Computed values

intermetallic Ti2Ag [I4/mmm], -0.75% axial strain in the [001] direction by mBEEF => N(E) within ~0.2 eV of E_F 0.499 states/eV per atom, mean magnitude of the group velocity on the Fermi surface 4.030 10⁵ m/s
intermetallic Pt2Al3 [P6_3/mmc] by DFT (PBEsol) => N(E) within ~0.2 eV of E_F 0.415 states/eV per atom
W4Mo3 [R-3m], -2.4% biaxial strain in the (0001) plane by DFT (PBEsol) => N(E) within ~0.2 eV of E_F 0.528 states/eV per atom, E_strain 29.23 meV/atom, average in-plane stress (tensile positive) -12.48 GPa
intermetallic HfPdCo [I4mm] by PBEsol+SOC => N(E) within ~0.2 eV of E_F 1.029 states/eV per atom, maximum local spin moment 1.100 μ_B, maximum absolute site-resolved orbital moment m_orb 0.081 μ_B
Ta5C3P2 [R-3m], uniaxial ε_[0001] = +3%, ε_⊥ = 0 by r2SCAN meta-GGA => N(E) within ~0.2 eV of E_F 0.261 states/eV per atom, E_strain 16.03 meV/atom, σ_uniaxial (tensile > 0) 12.98 GPa
intermetallic Cr5Al [C2/m] by SCAN => N(E) within ~0.2 eV of E_F 0.614 states/eV per atom
intermetallic TiRh [P4/mmm], applied [100]–[001] shear of +4.5% by GW (G₀W₀@PBE) => N(E) within ~0.2 eV of E_F 1.046 states/eV per atom, mean magnitude of the group velocity on the Fermi surface 3.749 10⁵ m/s
Re3Ru [Imm2], -1.2% uniaxial strain along [001] by DFT (PBEsol) => N(E) within ~0.2 eV of E_F 0.715 states/eV per atom, mean magnitude of the group velocity on the Fermi surface 5.054 10⁵ m/s, E_strain 3.526 meV/atom, σ_uniaxial (tensile > 0) -6.517 GPa
TiMo2SiN2 [P4mm] by AM05 => N(E) within ~0.2 eV of E_F 0.894 states/eV per atom
V5Pd [C2/m], -2.25% biaxial strain in the (001) plane, other dimensions held by WC => N(E) within ~0.2 eV of E_F 0.883 states/eV per atom
intermetallic MgLu3Rh3Zn2 [Amm2], lattice parameters set to MgY3Rh3Zn2 values by r2SCAN meta-GGA => N(E) within ~0.2 eV of E_F 0.475 states/eV per atom
Cs2MoBr5I [I4mm], -2.25% (001) biaxial strain, out-of-plane dimension fixed by DFT (PBEsol) => N(E) within ~0.2 eV of E_F 0.610 states/eV per atom, degree of spin polarisation around E_F 100 %, maximum local spin moment 1.640 μ_B, E_strain 3.368 meV/atom, average in-plane stress (tensile positive) -0.713 GPa
Sr2Ag2PSb [P-6m2] by DFT (PBEsol) => N(E) within ~0.2 eV of E_F 0.070 states/eV per atom, G_Hill 32.28 GPa, Young's modulus (Voigt–Reuss–Hill average) 80.84 GPa, elastic constant C11 128.3 GPa, elastic constant C12 55.12 GPa, elastic constant C13 25.74 GPa
manganese selenide (MnSe) [P6_3/mmc] by HSE06 hybrid DFT (remark: not the ground state) => N(E) within ~0.2 eV of E_F 0.107 states/eV per atom, degree of spin polarisation around E_F 24.87 %, maximum local spin moment 4.462 μ_B
Co4Cu3 [I4/mmm] by DFT (PBEsol) => N(E) within ~0.2 eV of E_F 0.946 states/eV per atom, degree of spin polarisation around E_F -61.84 %, G_Hill 82.77 GPa, Young's modulus (Voigt–Reuss–Hill average) 217.8 GPa, elastic constant C11 328.0 GPa, elastic constant C12 80.41 GPa
W3Ta2MoAl2 [Pm] by rSCAN => N(E) within ~0.2 eV of E_F 0.502 states/eV per atom
cobalt nickel silicide (CoNi5Si3) [Amm2] by HSE06 hybrid DFT => N(E) within ~0.2 eV of E_F 0.220 states/eV per atom
In3AsSb2 [Cm], +1.6% axial strain in the [010] direction by DFT (PBEsol) => N(E) within ~0.2 eV of E_F 0.402 states/eV per atom
BaCd2Al [Cmcm], on the lattice of BaZn2Al by DFT-LDA => N(E) within ~0.2 eV of E_F 0.475 states/eV per atom
NbMoCu3Al3 [Pmm2], +2.4% uniaxial strain along [001], other dimensions held by r2SCAN meta-GGA => N(E) within ~0.2 eV of E_F 0.548 states/eV per atom, E_strain 4.110 meV/atom, σ_uniaxial (tensile > 0) 3.958 GPa
intermetallic WNi4Al3 [I4/mmm] by mBEEF => N(E) within ~0.2 eV of E_F 0.503 states/eV per atom
copper nickel selenide (CuNi2Se4) [C2/m] by DFT-LDA => N(E) within ~0.2 eV of E_F 0.609 states/eV per atom
cesium indium copper arsenide (Cs4InCuAs2) [C2/m] by r2SCAN meta-GGA => N(E) within ~0.2 eV of E_F 0.792 states/eV per atom
intermetallic BaFe2Ga5 [Immm] by DFT (PBEsol) => N(E) within ~0.2 eV of E_F 0.780 states/eV per atom, degree of spin polarisation around E_F -35.36 %, maximum local spin moment 1.169 μ_B